DFT results

Crystal  Symmetry  Method  Volume [Å³/atom]
Ba2TlNbO6  No. 12  HSE06  14.8